Simulation summary

Task: estimate the r2SCAN result for Yb2Fe17 [P63/mmc].
Answer: Bader partial charge averaged over Yb sites 1.42 e and Bader partial charge averaged over Fe sites -0.17 e

Task: estimate the r2SCAN result for GeO2 [I-4m2].
Answer: Bader partial charge averaged over Ge sites 2.55 e and Bader partial charge averaged over O sites -1.27 e

Q: What does r2SCAN give for Ga5Pt4La2 [Fmmm]?
A: The Bader partial charge averaged over La sites is 1.63 e, the Bader partial charge averaged over Pt sites is -1.19 e and the Bader partial charge averaged over Ga sites is 0.30 e.

Task: estimate the r2SCAN result for Ga4RuCo3 [Pmmm].
Answer: Bader partial charge averaged over Co sites -0.28 e, Bader partial charge averaged over Ru sites -0.73 e and Bader partial charge averaged over Ga sites 0.39 e